Simulation summary

| Crystal | Symmetry | Functional | Result |
|---|---|---|---|
| BaVO3Cl | Pnma | r²SCAN | highest polar LO phonon frequency 1013 cm⁻¹ |
| Mn5O9F | P1 | r²SCAN+U+rVV10 | c_V(298 K) 0.599 kJ/(kg K) |